First-principles data

1. NaFe2O3 (P-3m1), -0.75% uniaxial strain along [1-100]: MACE-MPA-0 (machine-learned potential) (remark: not the ground state) energy relative to the unstrained cell 0.261 meV/atom, uniaxial stress, positive in tension -1.007 GPa
2. Be2Ir4GaAl (R-3m), -0.8% biaxial strain in the (0001) plane: PET-OMat-S (machine-learned potential) energy relative to the unstrained cell 1.913 meV/atom, mean in-plane stress, positive in tension -3.070 GPa
3. GaIn2AsSb2 (No. 44), +3.6% biaxial strain in the (010) plane: r2SCAN energy relative to the unstrained cell 23.58 meV/atom, mean in-plane stress, positive in tension 3.300 GPa
4. Ta2NiS5 (Cmcm), +1% biaxial strain in the (010) plane: LDA energy relative to the unstrained cell 2.290 meV/atom, mean in-plane stress, positive in tension 1.987 GPa
5. MoTi5N6 (No. 12), -2.4% uniaxial strain along [001]: GFN1-xTB (tight binding) energy relative to the unstrained cell 2.741 meV/atom, uniaxial stress, positive in tension -4.344 GPa
6. Pb5Se3Te2 (C2/m), -0.5% biaxial strain in the (001) plane: PET-MAD-S 1.6 (machine-learned potential) energy relative to the unstrained cell 0.374 meV/atom, mean in-plane stress, positive in tension -0.373 GPa
7. SnTiS4 (No. 74), -1.5% biaxial strain in the (001) plane: PET-OMAD-S (machine-learned potential) energy relative to the unstrained cell 2.384 meV/atom, mean in-plane stress, positive in tension -1.250 GPa
8. Ga3AlP3As (R3m), +2% biaxial strain in the (0001) plane: GFN1-xTB (tight binding) energy relative to the unstrained cell 7.711 meV/atom, mean in-plane stress, positive in tension 2.678 GPa
9. Sc5InYN7 (No. 8), -1% biaxial strain in the (001) plane: PET-OMAD-S (machine-learned potential) energy relative to the unstrained cell 3.122 meV/atom, mean in-plane stress, positive in tension -4.288 GPa
10. Cr3LiO8 (No. 58), -1% uniaxial strain along [001]: PET-OMat-S (machine-learned potential) (remark: not the ground state) energy relative to the unstrained cell 0.563 meV/atom, uniaxial stress, positive in tension -1.440 GPa
11. thortveitite-type Mg2As2O7 (No. 12), -1.6% uniaxial strain along [100]: PBEsol energy relative to the unstrained cell 0.930 meV/atom, uniaxial stress, positive in tension -1.374 GPa
12. MnIrGa2 (P4/mmm), -0.5% uniaxial strain along [100]: PET-OMat-S (machine-learned potential) energy relative to the unstrained cell 0.170 meV/atom, uniaxial stress, positive in tension -0.818 GPa
13. delta3-MoN, -3% uniaxial strain along [0001]: r2SCAN (remark: doubtful) energy relative to the unstrained cell 17.38 meV/atom
14. MnLi2F4 (No. 65), +2% biaxial strain in the (001) plane, other dimensions held: MACE-MPA-0 (machine-learned potential) energy relative to the unstrained cell 4.122 meV/atom, mean in-plane stress, positive in tension 2.603 GPa
15. SiGe5N8 (Pm), -2.4% biaxial strain in the (001) plane: CHGNet 0.3.0 (machine-learned potential) energy relative to the unstrained cell 9.644 meV/atom, mean in-plane stress, positive in tension -5.254 GPa
16. ordered CdSe0.5Te0.5 (No. 156), +1.6% biaxial strain in the (0001) plane: PBEsol energy relative to the unstrained cell 3.501 meV/atom, mean in-plane stress, positive in tension 1.200 GPa
17. GaAlO3 (Cm), -1.5% biaxial strain in the (001) plane: PET-OMAD-S (machine-learned potential) energy relative to the unstrained cell 4.711 meV/atom, mean in-plane stress, positive in tension -4.997 GPa
18. ordered CuGa0.5In0.5Se2 (No. 82), +2.4% biaxial strain in the (001) plane, other dimensions held: PBEsol (remark: doubtful) energy relative to the unstrained cell 11.04 meV/atom
19. ordered Hf0.75Zr0.25Mo2 (No. 160), -1.6% biaxial strain in the (0001) plane: PET-OMAD-S (machine-learned potential) energy relative to the unstrained cell 6.329 meV/atom, mean in-plane stress, positive in tension -3.754 GPa
20. ZrSi4GeN8 (No. 82), -0.8% biaxial strain in the (001) plane: r2SCAN energy relative to the unstrained cell 1.164 meV/atom, mean in-plane stress, positive in tension -2.005 GPa
21. Al3Sc4N7 (No. 166), -4.5% biaxial strain in the (0001) plane: PET-MAD-S 1.6 (machine-learned potential) energy relative to the unstrained cell 76.44 meV/atom, mean in-plane stress, positive in tension -29.88 GPa
22. L11 NiCu (R-3m), +1.5% uniaxial strain along [0001]: MEAM (force field) energy relative to the unstrained cell 2.083 meV/atom, uniaxial stress, positive in tension 3.907 GPa
23. Mn2MgS4 (No. 227), -3% uniaxial strain along [110]: PET-OMat-S (machine-learned potential) energy relative to the unstrained cell -8.501 meV/atom, uniaxial stress, positive in tension 1.426 GPa
24. WSnO5 (No. 31), +3% uniaxial strain along [100]: PET-OMat-S (machine-learned potential) (remark: doubtful) energy relative to the unstrained cell 8.630 meV/atom, uniaxial stress, positive in tension 6.140 GPa